crystal & space group & system & method & remark & work function φ [eV] \\
\hline
monoclinic Al$_{5}$Ag$_{3}$(010) & #8 & 5.8 Å film & PBEsol & - & 4.3 \\
Co2ZnSi & Fm-3m & (110) surface, 7.9 Å film & LDA & - & 5.3 \\
SrPd4Bi2 & - & (001) film, about 11 Å thick (on the ordered crystal's own axes), with As for the outermost Bi & PBEsol & - & 3.9 \\
AlTa$_{2}$C MAX phase(10$\bar{1}$0) & - & 8.0 Å film & HSE06 & - & 4.3 \\
orthorhombic IrBaAs$_{2}$(001) & #63 & 9.0 Å film & LDA & - & 3.2 \\
cubic AlMn(110) & #221 & 18.5 Å film & optB86b-vdW & - & 4.6 \\
BSe & - & neutral B-on-Se antisite in a sheet, 36-atom cell & LDA & doubtful & 5.8 \\
CoRu$_{4}$ & - & slab model of the (0001) surface, about 11 Å thick ({111} on the underlying cubic axes) & PBEsol & - & 5.0 \\
YAuCuIn & - & (110) film, about 10 Å thick, with Pt for the outermost Au & HSE06 & - & 3.7 \\
tetragonal Au$_{2}$IrMg$_{3}$(110) & #123 & 8.8 Å film & r2SCAN & - & 4.2 \\
IrLa$_{2}$Ca & - & slab model of the (11$\bar{2}$0) surface, about 8 Å thick (on the ordered crystal's own axes), with Sr for the outermost Ca & PBEsol & - & 2.8 \\
tetragonal MoW$_{5}$Nb$_{4}$(101) & #123 & 12.5 Å film & PBEsol & - & 3.8 \\
tetragonal PtCs$_{4}$O$_{4}$(001) & #87 & 8.8 Å film & PBEsol & - & 2.4 \\
monoclinic Ga$_{4}$YMg$_{2}$(001) & #15 & 11.5 Å film & r2SCAN & - & 3.8 \\
FePd6Au5 & Cmmm & (010) surface, 6.0 Å film & HSE06 & - & 5.2 \\
tetragonal NiRu$_{3}$Y$_{4}$(100) & #139 & 4.7 Å film & PBEsol & - & 2.9 \\